Simulation summary

With DFT-HSE06, we obtain for an O vacancy near the interface of amorphous SiO2 on amorphous InGaZnO4 (model 2) (5.7 Å into the amorphous SiO2 from interface 1, at a site bonded to 2 Si) (remark: one site in one model; a metastable level; this method missed its lab check; includes rebonding) an energy of the vertical +1 → 0 charge transition level measured from the valence band edge of amorphous InGaZnO₄ of 2.55 eV, an E_rel (q: +1 → 0, after the vertical transition) of 2.18 eV and a ΔQ = (Σ mi ΔR_i²)^½ between charge states +1 and 0 of 3.1 amu^½ Å.